Calculated properties

CuZnSi2O6 (space group P3m1) was studied in r2SCAN, where its magnetic moment equals 0.10 Bohr magnetons per atom. V2CrB6 (space group P6/mmm) was studied in LDA, where its magnetic moment equals 0.05 Bohr magnetons per atom. Rb2MnCl4 (rubidium tetrachloromanganate(II)) (space group I4/mmm) was studied in LDA, where its magnetic moment equals 0.71 Bohr magnetons per atom. Within HSE06, IrNi5 (space group P-62m) (under an applied pressure of 4 GPa) is found to have a magnetic moment of 0.81 Bohr magnetons per atom. NiPt2 (space group Cmmm) was studied in LDA, where its magnetic moment equals 0.32 Bohr magnetons per atom. Within LDA, MnCr6Ga6 (space group Immm) is found to have a magnetic moment of 0.28 Bohr magnetons per atom. Within r2SCAN, yttrium ruthenate pyrochlore (-1% equibiaxial strain in (001)) is found to have a magnetic moment of 0.36 Bohr magnetons per atom. Fe5Pt4Mn (space group P4/mmm) was studied in PBEsol+SOC, where its magnetic moment equals 1.90 Bohr magnetons per atom. VSn2PtTe8 (space group P3m1) was studied in rev-vdW-DF2, where its magnetic moment equals 0.13 Bohr magnetons per atom. Within PBEsol, Co2Pt5Ni3 (space group C2/m) (-0.8% equibiaxial strain in (001)) is found to have a magnetic moment of 0.77 Bohr magnetons per atom. Within AM05, Co2PdNi9 (space group P4/mmm) is found to have a magnetic moment of 0.80 Bohr magnetons per atom. Within LDA, MnNi2Al (space group Cmmm) (in the unit cell of MnPt2Al) is found to have a magnetic moment of 1.07 Bohr magnetons per atom. Within HSE06, MnSn2 (manganese distannide) (space group I4/mcm) is found to have a magnetic moment of 1.04 Bohr magnetons per atom. Within PBEsol, FeCo4Ni (space group P6/mmm) is found to have a magnetic moment of 1.61 Bohr magnetons per atom. Within MS-B86bl, YbMnSb2 (space group P4/nmm) (spins up-up-down-down) (remark: 4f moments left out) is found to have a magnetic moment of 0.00 Bohr magnetons per atom. NiVO4 (space group P2/c) was studied in PBEsol, where its magnetic moment equals 0.16 Bohr magnetons per atom.